According to r2SCAN+U, a TaVO4(100) slab (I4_1md, #109) (outermost layer O, subsurface TaVO2) has a magnetic moment within the atomic spheres of the uppermost V atoms of 1.47 Bohr magnetons.
At the r²SCAN level, a Sc6IrO12(10-11) slab (R-3, #148) (outermost layer 2 O, subsurface Sc) shows a magnetic moment within the atomic spheres of the uppermost Ir atoms of 1.10 Bohr magnetons.
According to r²SCAN, a CaV3Sb4(011) slab (Fmmm, #69) (outermost layer Sb, subsurface Sb and V) has a magnetic moment within the atomic spheres of the uppermost V atoms of 1.89 Bohr magnetons.
According to r²SCAN, an YCoC(001) slab (P4_2/mmc, #131) (outermost layer half a plane of Y, subsurface CoC) has a magnetic moment within the atomic spheres of the uppermost Co atoms of 1.33 Bohr magnetons.